DFT results

| formula | space group | case | method | remark | result |
|---|---|---|---|---|---|
| tantalum disilicide (TaSi2) | P6222 | isolated 0.43 nm thick (10-11) slab, 11 atomic layers, both faces Si-terminated and cut 0.67 Å above the next Si layer | PBEsol on rescaled r2SCAN geometries | not checked against measurements | excess energy over the bulk crystal (0 K, surplus atoms referred to diamond Si) 0.902 eV/atom; excess energy per nominal surface area (0 K, surplus atoms referred to diamond Si) 2.15 J/m² |
| HfSi2 | Cmcm | free-standing 0.92 nm diameter [001] nanowire, 15 atoms per repeat, as Hf5Si10 | RPBE on rescaled r2SCAN geometries | not checked against measurements; partly reconstructed from the ideal cut | excess energy over the bulk crystal (0 K) 0.763 eV/atom; excess energy per nominal surface area (0 K) 1.71 J/m² |
| ScAl | Pm-3m | free-standing 0.6 nm diameter [100] nanowire, 5 atoms per repeat, as Al3Sc2 | RPBE on rescaled r2SCAN geometries | not checked against measurements | excess energy over the bulk crystal (0 K, surplus atoms referred to Al metal) 1.083 eV/atom; excess energy per nominal surface area (0 K, surplus atoms referred to Al metal) 1.33 J/m² |
| Ti | P63/mmc | free-standing 0.76 nm thick (10-10) film, 6 atomic layers, both faces Ti-terminated and cut 0.85 Å above the next layer | RPBE on rescaled r2SCAN geometries | not checked against measurements; the relaxation wasn't fully converged | excess energy over the bulk crystal (0 K) 0.540 eV/atom; excess energy per nominal surface area (0 K) 1.86 J/m² |
| Os2Al3 | I4/mmm | free-standing 0.88 nm thick (110) film, 4 atomic layers | PBEsol on rescaled r2SCAN geometries | not checked against measurements | excess energy over the bulk crystal (0 K) 0.457 eV/atom; excess energy per nominal surface area (0 K) 2.36 J/m² |
| Al2Sc | Fd-3m | isolated 0.36 nm thick (110) slab, 3 atomic layers, both faces Al-terminated | r2SCAN | not checked against measurements; magnetic here, unlike the bulk, perhaps spuriously | excess energy over the bulk crystal (0 K, surplus atoms referred to Al metal) 0.937 eV/atom; excess energy per nominal surface area (0 K, surplus atoms referred to Al metal) 1.49 J/m² |
| PtAl | P213 | isolated 3.1 nm thick (110) slab, 54 atomic layers, both faces Al-terminated and cut 0.65 Å above the next Al/Pt layer | r2SCAN | not checked against measurements | excess energy over the bulk crystal (0 K) 0.112 eV/atom; excess energy per nominal surface area (0 K) 1.92 J/m² |
| PtAl2 | Fm-3m | free-standing 2.29 nm thick (110) film, 11 atomic layers | PBEsol on rescaled r2SCAN geometries | not checked against measurements | excess energy over the bulk crystal (0 K) 0.141 eV/atom; excess energy per nominal surface area (0 K) 1.52 J/m² |
| vanadium disilicide (VSi2) | P6222 | freestanding [2-1-10]-oriented nanowire, 0.97 nm in diameter,, 27 atoms per repeat, as V9Si18 | r2SCAN | not checked against measurements; partly reconstructed from the ideal cut; magnetic here, unlike the bulk, perhaps spuriously | excess energy over the bulk crystal (0 K) 0.692 eV/atom; excess energy per nominal surface area (0 K) 2.16 J/m² |
| diplatinum silicide (Pt2Si) | I4/mmm | isolated 1.22 nm thick (112) slab, 6 atomic layers | r2SCAN | not checked against measurements | excess energy over the bulk crystal (0 K) 0.238 eV/atom; excess energy per nominal surface area (0 K) 1.51 J/m² |
| RhSi | P213 | free-standing 1.3 nm diameter [111] nanowire, 84 atoms per repeat, as Rh42Si42 | r2SCAN | not checked against measurements; partly reconstructed from the ideal cut | excess energy over the bulk crystal (0 K) 0.501 eV/atom; excess energy per nominal surface area (0 K) 2.03 J/m² |
| ZrSi2 | Cmcm | free-standing 0.55 nm thick (001) film, 3 atomic layers | r2SCAN | not checked against measurements | excess energy over the bulk crystal (0 K) 0.646 eV/atom; excess energy per nominal surface area (0 K) 1.70 J/m² |
| Re | P63/mmc | free-standing 1.9 nm thick (10-11) film, 18 atomic layers, both faces Re-terminated and cut 0.35 Å above the next layer | r2SCAN | not checked against measurements | excess energy over the bulk crystal (0 K) 0.344 eV/atom; excess energy per nominal surface area (0 K) 3.55 J/m² |
| iridium monosilicide (IrSi) | Pnma | isolated 1.94 nm thick (100) slab, 21 atomic layers, both faces Si-terminated and cut 1.00 Å above the next Ir layer | r2SCAN | not checked against measurements | excess energy over the bulk crystal (0 K) 0.250 eV/atom; excess energy per nominal surface area (0 K) 2.74 J/m² |
| Cu3Al | Pmmn | free-standing 0.63 nm thick (100) film, with the a axis shorter than b, 3 atomic layers | r2SCAN | not checked against measurements | excess energy over the bulk crystal (0 K) 0.355 eV/atom; excess energy per nominal surface area (0 K) 1.48 J/m² |
| tantalum(III) nitride (TaN) | Fm-3m | isolated 0.22 nm thick (100) slab, 1 atomic layer | RPBE on rescaled r2SCAN geometries | not checked against measurements | excess energy over the bulk crystal (0 K) 0.841 eV/atom; excess energy per nominal surface area (0 K) 1.37 J/m² |
| Pt2Al3 | P-3m1 | freestanding [2-1-10]-oriented nanowire, 1.18 nm in diameter,, 29 atoms per repeat, as Al17Pt12 | RPBE on rescaled r2SCAN geometries | not checked against measurements; partly reconstructed from the ideal cut | excess energy over the bulk crystal (0 K, surplus atoms referred to Pt metal) 0.501 eV/atom; excess energy per nominal surface area (0 K, surplus atoms referred to Pt metal) 1.45 J/m² |
| Pd2Al3 | P-3m1 | isolated 2.06 nm thick (0001) slab, 20 atomic layers, both faces Al-terminated and cut 1.02 Å above the next Pd layer | RPBE on rescaled r2SCAN geometries | not checked against measurements | excess energy over the bulk crystal (0 K) 0.130 eV/atom; excess energy per nominal surface area (0 K) 1.31 J/m² |
| ditantalum silicide (Ta2Si) | I4/mcm | freestanding [100]-oriented nanowire, 0.45 nm in diameter,, 6 atoms per repeat, as Ta4Si2 | RPBE on rescaled r2SCAN geometries | not checked against measurements | excess energy over the bulk crystal (0 K) 2.233 eV/atom; excess energy per nominal surface area (0 K) 2.44 J/m² |
| Cu2Al3 | P-3m1 | freestanding [10-10]-oriented nanowire, 0.99 nm in diameter,, 38 atoms per repeat, as Al22Cu16 | RPBE on rescaled r2SCAN geometries | not checked against measurements; run without spin, though it may be magnetic | excess energy over the bulk crystal (0 K, surplus atoms referred to Cu metal) 0.435 eV/atom; excess energy per nominal surface area (0 K, surplus atoms referred to Cu metal) 1.15 J/m² |
| AuAl2 | Fm-3m | free-standing 0.64 nm thick (110) film, 3 atomic layers | PBEsol on rescaled r2SCAN geometries | not checked against measurements | excess energy over the bulk crystal (0 K) 0.470 eV/atom; excess energy per nominal surface area (0 K) 1.33 J/m² |